First-principles data

| Crystal | Case | Theory | Result |
|---|---|---|---|
| post-reaction complex for the gas-phase ligand metathesis SiBr₄ + Al(CH₃)₃ → SiBr₃CH₃ + Al(CH₃)₂Br | singlet | ωB97X-D3(BJ) | aluminum–bromine distance for the bond that the reaction forms 2.30 Å; aluminum-bromine bond order from Mayer analysis for the bond that the reaction forms 1.01 |
| TS of the ligand exchange SiBr₄(g) + AlH₃(g) → SiHBr₃(g) + AlH₂Br(g) | singlet path, step 2 of 2 | ωB97X-D3(BJ) | aluminum–bromine distance for the bond that the reaction forms 2.38 Å; aluminum-bromine bond order from Mayer analysis for the bond that the reaction forms 0.73 |
| gaseous AlBr3(NCMe)⁻ | doublet, anion of: (acetonitrile)tribromoaluminium | ωB97X-D3(BJ) | distance from the aluminum centre to a ligand bromine atom 2.315 Å; Al–N distance 1.829 Å; smallest ∠(Br–Al–Br) 109 °; largest Br–Al–Br bond angle 110 °; smallest Br–Al–N valence angle 108 °; max. bond angle Br-Al-N 113 ° |
| gaseous AlBr3(py) | name: tribromo(pyridine)aluminium | ωB97X-D3(BJ) | distance from the aluminum centre to a ligand bromine atom 2.270 Å; Al–N distance 1.981 Å; smallest ∠(Br–Al–Br) 114 °; largest Br–Al–Br bond angle 115 °; smallest Br–Al–N valence angle 102 °; max. bond angle Br-Al-N 105 ° |
| the product complex of the gas-phase ligand exchange ScBr3 + AlCl3 → ScBr2Cl + AlBrCl2 | singlet | ωB97X-D3(BJ) | aluminum–bromine distance for the bond that the reaction forms 2.23 Å; aluminum-bromine bond order from Mayer analysis for the bond that the reaction forms 1.26 |
| post-reaction complex for the gas-phase ligand metathesis TiBr₄ + AlH(CH₃)₂ → TiHBr₃ + Al(CH₃)₂Br | singlet | ωB97X-D3(BJ) | aluminum–bromine distance for the bond that the reaction forms 2.44 Å; aluminum-bromine bond order from Mayer analysis for the bond that the reaction forms 0.59 |
| TS of the ligand exchange NbBr₅(g) + Al(CH₃)₃(g) → Nb(CH₃)Br₄(g) + Al(CH₃)₂Br(g) | singlet path, step 2 of 2 | ωB97X-D3(BJ) | aluminum–bromine distance for the bond that the reaction forms 2.33 Å; aluminum-bromine bond order from Mayer analysis for the bond that the reaction forms 0.84 |
| post-reaction complex for the gas-phase ligand metathesis NbBr₅ + AlH₃ → NbHBr₄ + AlH₂Br | singlet | ωB97X-D3(BJ) | aluminum–bromine distance for the bond that the reaction forms 2.26 Å; aluminum-bromine bond order from Mayer analysis for the bond that the reaction forms 1.15 |
| gaseous AlBr | - | PBE0-D3(BJ) | Al-Br bond length (central atom to ligand) 2.313 Å; central Al atomic charge from intrinsic atomic orbitals 0.33 e; Bader partial charge on the Al centre 0.83 e |
| the transition state of the gas-phase ligand exchange BBr3 + AlCl3 → BBr2Cl + AlBrCl2 | singlet path, step 2 of 2 | ωB97X-D3(BJ) | aluminum–bromine distance for the bond that the reaction forms 2.29 Å; aluminum-bromine bond order from Mayer analysis for the bond that the reaction forms 0.99 |
| gaseous Al(CH3CH(CH2)CH3)Br2 | - | PBE0-D3(BJ) | Al-Br bond length (central atom to ligand) 2.248 Å; Al-C bond length (central atom to ligand) 1.941 Å; net atomic charge of the central Al (IAO analysis) 0.91 e; Bader atomic charge at the Al centre 2.28 e |